Calculated properties

Sr₃CaNi₄O₈ (Pm, No. 6) was studied in r2SCAN meta-GGA, where its average nearest-neighbor distance at the 4-coordinate Ni site equals 2.068 angstrom.
TlSr₂BiO₅ (Immm, No. 71) was studied in HSE06 hybrid DFT, where its ρ equals 7.191 g/cm^3, its mean nearest-neighbour distance equals 2.282 angstrom, its cell parameter a equals 4.221 angstrom, its b equals 6.336 angstrom, its lattice constant c equals 11.55 angstrom and its average nearest-neighbor distance at the 10-coordinate Tl site equals 3.173 angstrom.